ωB97M-V//ωB97X-D3(BJ) run on gaseous Ti(SiMe3)(OMe)3, name: trimethoxo(trimethylsilyl)titanium finished: root-mean-square radius of the orbital emptied on vertical ionisation = 1.8 Å